First-principles data

gas-phase reaction of RuCl4 with N2H4 giving the oxidative-addition product Ru(NH2)2Cl4 by PW6B95-D3(BJ)//ωB97X-D3(BJ) (ωB97X-V for some structures) (remark: the same calculation in ωB97M-V missed its lab check on activation energies; DFT didn't confirm the whole path; a ground state's spin is unsure; spin-contaminated; a lower saddle may exist) -> 298 K enthalpy of the transition structure for elementary step 1 of 2 on the singlet PES relative to infinitely separated reactants -80.5 kJ/mol
gas-phase reaction of Pt(CH3)2(CO) with HBr giving the oxidative-addition product PtH(CH3)2Br(CO) by PW6B95-D3(BJ)//ωB97X-D3(BJ) (remark: the same calculation in ωB97M-V missed its lab check on activation energies; part of the path wasn't followed, so the barrier may be higher) -> enthalpy of the singlet transition state relative to the separated reactants at 298 K -30.9 kJ/mol
gas-phase ligand exchange MoO2(acac)2 + AlCl3 → MoO2(acac)Cl + Al(acac)Cl2, acac: acetylacetonate by r2SCAN-D4//ωB97X-D3(BJ) (remark: not checked against measurements; part of the path wasn't followed, so the barrier may be higher) -> enthalpy of the singlet transition state relative to the separated reactants at 298 K -90.7 kJ/mol
gas-phase protolysis Ti(CH3)2Cp2 + HI → Ti(CH3)2CpI + CpH by r2SCAN-D4//ωB97X-D3(BJ) (remark: the same calculation in ωB97M-V missed its lab check on activation energies) -> 298 K enthalpy of the transition structure for elementary step 2 of 2 on the singlet PES relative to infinitely separated reactants 106.3 kJ/mol
gas-phase reaction Pt(CH3)2(cod) + SiH2I2 → Pt(CH3)I(cod) + SiH2ICH3, cod: 1,5-cyclooctadiene by ωB97M-V//ωB97X-D3(BJ) (remark: not checked against measurements; part of the path wasn't followed, so the barrier may be higher) -> 298 K enthalpy of the transition structure for elementary step 2 of 2 on the singlet PES relative to infinitely separated reactants 68.8 kJ/mol
gas-phase silylation Rh(EtCp)(cod) + SiH4 → Rh(SiH3)(cod) + EtCpH, EtCpH: 1-ethylcyclopentadiene, cod: 1,5-cyclooctadiene by PW6B95-D3(BJ)//ωB97X-D3(BJ) (remark: not checked against measurements; part of the path wasn't followed, so the barrier may be higher; a lower saddle may exist) -> 298 K enthalpy of the transition structure for elementary step 2 of 2 on the singlet PES relative to infinitely separated reactants 134.6 kJ/mol
the gas-phase ligand exchange Ni(acac)2 + AlH(CH3)2 → NiH(acac) + Al(acac)(CH3)2, acac: acetylacetonate by PW6B95-D3(BJ)//ωB97X-D3(BJ) (remark: not checked against measurements; a ground state's spin is unsure) -> enthalpy of the transition state at 298 K relative to the separated reactants for step 2 of 2 on the triplet pathway -121.8 kJ/mol
gas-phase ligand-exchange reaction WO2Cl2 + AlH(CH3)2 → WH(O)2Cl + Al(CH3)2Cl by PW6B95-D3(BJ)//ωB97X-D3(BJ) (remark: not checked against measurements) -> 298 K enthalpy of the transition structure for elementary step 2 of 2 on the singlet PES relative to infinitely separated reactants -80.8 kJ/mol
gas-phase conversion of SiH2INH2 to SiH2(NH2)2 via protonolysis by NH3 with release of HI by CCSD(T)//ωB97X-D3(BJ) (remark: the same calculation in ωB97M-V missed its lab check on activation energies; a lower saddle may exist; its basis overbinds saddles with such heavy atoms, so the barrier is probably too low) -> 298 K enthalpy of the transition structure for elementary step 1 of 2 on the singlet PES relative to infinitely separated reactants 38.5 kJ/mol
the gas-phase reaction CoCp2 + Si(NH2)4 → Co(NH2)Cp + Si(NH2)3(cyclo[CHCHCHCHCH]), second reactant: a molecular model of an amino group; surface modeled: silicon nitride by PW6B95-D3(BJ)//ωB97X-D3(BJ) (remark: not checked against measurements; DFT didn't confirm the whole path; the saddle lies below the separated products; another of the model's groups binds in the highest saddle, which may lie too low; part of the path wasn't followed, so the barrier may be higher) -> transition-state enthalpy at 298 K (relative to the separated reactants, doublet path) 124.1 kJ/mol
gas-phase ligand-exchange reaction ReF6 + AlH3 → ReHF5 + AlH2F by PW6B95-D3(BJ)//ωB97X-D3(BJ) (remark: not checked against measurements; strong spin-orbit coupling is left out) -> H(TS) − H(separated reactants) at 298 K, doublet path, step 2 of 2 -115.2 kJ/mol
the gas-phase ligand exchange Ni(EtCp)2 + Al(CH3)3 → Ni(EtCp)(CH3) + Al(EtCp)(CH3)2 by PW6B95-D3(BJ)//ωB97X-D3(BJ) (remark: not checked against measurements) -> enthalpy of the transition state at 298 K relative to the separated reactants for step 1 of 2 on the triplet pathway 19.4 kJ/mol
gas-phase reaction Hf(CH3O)(MeCp)2(CH3) + HOSiH2OSiH2OH → Hf(OSiH2OSiH2OH)(CH3O)(MeCp)(CH3) + MeCpH, path: direct proton transfer from the second OH; second reactant: a molecular model of a pair of neighbouring silanols; surface modeled: silica; MeCpH: 1-methylcyclopentadiene by r2SCAN-D4//ωB97X-D3(BJ) (remark: not checked against measurements; part of the path wasn't followed, so the barrier may be higher) -> 298 K enthalpy of the transition structure for elementary step 2 of 2 on the singlet PES relative to infinitely separated reactants 2.2 kJ/mol
gas-phase ligand-exchange reaction IrCl3 + SiH2Cl2 → IrHCl2 + SiHCl3 by ωB97M-V//ωB97X-D3(BJ) (remark: not checked against measurements; strong spin-orbit coupling is left out) -> enthalpy of the transition state at 298 K relative to the separated reactants for step 2 of 2 on the triplet pathway -65.6 kJ/mol
the gas-phase ligand exchange Mo(CH2CHCH2)Cp(CO)2 + GeH4 → MoHCp(CO)2 + GeH3CH2CHCH2 by ωB97M-V//ωB97X-D3(BJ) (remark: not checked against measurements) -> 298 K enthalpy of the transition structure for elementary step 1 of 2 on the singlet PES relative to infinitely separated reactants 150.8 kJ/mol